Simulation summary

LAK on r2SCAN geometries predicts that an O atom (bonded to 1 In, 1 Ga and 2 Zn; 3.24 Å from the defect) at an O vacancy (charge 0; the missing O was bonded to 1 In, 1 Ga and 1 Zn; nearest metals In at 1.4 Å, Zn at 1.9 Å, Zn at 2.7 Å, Ga at 3.1 Å and In at 3.4 Å) in a-In–Ga–Zn–O with cation ratio In:Ga:Zn = 4:2:3 (remark: such values missed their lab check; a learned potential made the glass) has an electric quadrupole coupling constant C_Q of the O-17 nucleus of 1.29 MHz.

harmonic transition-state theory on rev-vdW-DF2 predicts that the reaction NbHCp2* → NbH(Cp)* + (Cp)* on Si-terminated NbSi2(10-12) (remark: this method missed its lab check on barriers; the barrier may be far too high, as the path may not begin at the reactant's lowest pose; the saddle is mainly another motion than the bond's breaking) has a log10 k_fwd (s⁻¹) at 200 °C of 0.8, a log10 k_fwd (s⁻¹) at 300 °C of 3.0, a log10 k_fwd (s⁻¹) at 400 °C of 4.5 and a log10(k_rev/s⁻¹) at 300 °C, per site at unit coverages of -7.1.

B3LYP-D4/C-PCM with no outer waters predicts that the [Ni(CH5N)(H2O)5]²⁺ complex in water (octahedral, triplet, ligand bound by 1 amine N; ligand, in any protonation state: methylamine) has an O–H bond length for the most positively charged H of 0.971 Å, a ZPE of 502.7 kJ/mol and a nickel coordination number (CN) of 6.

r2SCAN-D4/SMD//B3LYP-D4 gives Si–Si bond rupture in aqueous medium with NH3 as the etching species (silicon represented by the cluster SiH(SiH3)2–SiH3) (1 M etchant, +3 explicit H2O, direct reaction, no adduct formed) (remark: this method missed its lab check) a ΔG of the reactant complex vs. separated reactants (25 °C) of 30.3 kJ/mol, a Gibbs energy of the transition state relative to the separated reactants (Si-N forms, Si-Si breaks and H transfer, 25 °C) of 146.8 kJ/mol and a Gibbs free energy of the product complex relative to the separated reactants at 25 °C of 25.5 kJ/mol.

r2SCAN predicts that an isolated [2-1-10] wire in vacuum, 0.6 nm in diameter, of WC (P-6m2) (8 atoms/cell, cell formula W4C4, 300 K, I ∥ wire axis, site-projected within atomic spheres) has a fraction of the ballistic conductance carried by undercoordinated atoms of 99.0 %.

r2SCAN+rVV10 predicts that monoclinic (P21/c) ZrO2 with Si on 6.25% of the cation sites (stress-free, one quasi-random Zr30Si2O64 cell) (remark: not checked against measurements) has a Hill-averaged bulk modulus of 200 GPa and a Hill average of the shear modulus, μ_H of 87 GPa.

r2SCAN predicts that Ni substituting for Si at the (011) twin boundary in MnP-type NiSi (one antisite atom per 0.66 nm²) (remark: not checked against measurements; a lower, rearranged form isn't counted) has a change in interfacial cohesion per antisite atom from the Rice-Wang thermodynamic model (negative = embrittling), antisite atom relaxed to its most stable site on either fracture surface of -0.05 eV, a change in work of separation normalized by interface area, antisite atom at its most stable site on either fracture surface of -0.01 J m-2 and an E_seg,FS (antisite, bulk NiSi substitutional site to most stable site on either fracture surface, negative if bound) of 0.04 eV.

harmonic transition-state theory on optB88-vdW//rev-vdW-DF2 gives hydrogen abstraction from H2O2* by hfac* yielding OOH* and Hhfac* on the (111) face of iridium (Hhfac: hexafluoroacetylacetone (enol), hfac: hexafluoroacetylacetonate) (remark: the same calculation in rev-vdW-DF2 missed its lab check on barriers) a log10(k_rev/s⁻¹) at 300 °C, per site at unit coverages of 12.7.

r2SCAN+rVV10 gives a free-standing (001) slab of polar orthorhombic (Pca21) Hf0.5Zr0.5O2 with 6 cation layers (polar axis c, Hf and Zr in alternate planes, at +3% biaxial strain, bare, faces named by its polarization as cut) (remark: not checked against measurements; the film left that phase as it relaxed, and what it became depends on the search; the k-mesh can miss a band edge) a surface ionization energy at the positive end of the polarization of 7.60 eV, an IP on the negative side of the polarization of 7.59 eV, a χ (P⁺ surface) of 3.64 eV, an electron affinity χ of the negatively poled surface of 3.64 eV and a calculated band-gap energy (counting any surface states) of 3.95 eV.

HSE06 predicts that a Sb substitutional on Al (Sb_{Al}) in ordered Ga0.125Al0.875N (Cm) (alloy with ordered site occupancy, 4b crystallographic site with 4 adjacent nitrogen atoms, 1.89 Å away on average) (remark: a charge may not be stable) has a PL band width W(300 K) for hole capture by the +1 state of 0.71 eV.

transition-state theory on r2SCAN+rVV10 gives the reaction [C4H10O3P]* + HfI4 → I* + [C4H10O3P]HfI3* at a full inhibitor layer of butylphosphonic acid (bound by BuPO3H2 → PC4H10O3* + ½ H2; 5.7 per nm²), less one molecule per cell, on bare Ru(0001) (1.57 nm² cell, gas at 10 Pa) (remark: not checked against measurements; a chelated product may be lower; from a constrained structure, not a true saddle; includes a rearrangement of the surface; the reference layer relaxed to a lower form; the top may be a constrained point on the way into the layer; with estimated vibrations) a log10 of the reverse rate constant in s⁻¹ at 250 °C of -12.5.

ωB97X-D3(BJ) predicts that the gas-phase protolysis ScCp3 + HCl → ScCp2Cl + CpH has a length of the new scandium–chlorine bond in the first reaction product of 2.37 Å, a Mayer bond index for the Sc-Cl bond formed in the first product of 1.00, a first product's Hirshfeld charge on scandium of 0.44 e, a distance between the newly bonded H and C atoms in the second product of 1.11 Å and a BO_Mayer(H–C) of the new bond in product 2 of 0.92.

transition-state theory on r2SCAN+rVV10 gives the reaction N-H* + HfCl4 → N-HfCl3* + HCl at a full inhibitor layer of 1,2-ethanedithiol (bound by ethanedithiol + NH2* → C2H5S2* + NH3; 3.4 per nm²), less one molecule per cell, on non-crystalline Si3N4 with 4.3 surface NH2 and 4.3 surface NH per square nanometer (cell footprint 1.16 nm², gas pressure set to 10 Pa) (remark: not checked against measurements; a lower path may exist; an unconfirmed saddle; its edge-sharing tetrahedra may be unusually reactive; one patch of a glass that a learned potential made; other bonds change too; the reference layer relaxed to a lower form; the slab has a lower form; with estimated vibrations) a log10(net TOF / s⁻¹) at 150 °C, without competing reactions of -6.8, a log10(net TOF / s⁻¹) at 250 °C, without competing reactions of -5.3 and a log10(net TOF / s⁻¹) at 350 °C, without competing reactions of -4.7.

transition-state theory on PBE0-D3(BJ) with Lindemann falloff predicts that the gas-phase reaction Al(N(CH3)2)2(CH3O) → AlH(N(CH3)2)2 + HCHO (remark: the same calculation in ωB97M-V missed its lab check on main-group rates; the saddle lies below the separated products) has a log10 of the rate coefficient in s⁻¹ at 300 °C with N2 as bath gas at 100 Pa of -6.2.

optB88-vdW//r2SCAN+rVV10 gives (cyclopentadienyl)trimethoxohafnium adsorbed on a full inhibitor layer of bis(dimethylamino)dimethylsilane (bound by SiMe2(NMe2)2 + H* → SiC4H12N* + C2H7N; 2.1 per nm²) on a-SiO2 with a surface OH coverage of 4.1 per nm² (in-plane cell area 1.45 nm²) (remark: not checked against measurements; one patch of a glass that a learned potential made; the slab has a lower form) a molecular ΔE_ads (negative for binding) of -1.04 eV.

r2SCAN+rVV10 gives the reaction Ru(dmbd)(CO)3 → Ru(dmbd)(CO)2* + CO* (Ru(dmbd)(CO)3 = tricarbonyl(2,3-dimethylbutadiene)ruthenium) at a full inhibitor layer of trimethoxy(propyl)silane (bound by Si(nPr)(OMe)3 → SiC5H13O2* + CH3O*; 1.7 per nm²) on clean (100) surface of TiN (in-plane cell area 1.78 nm²) (remark: not checked against measurements; an unconfirmed saddle; its electronic state is in doubt) an activation barrier from the adsorbed state of 1.53 eV.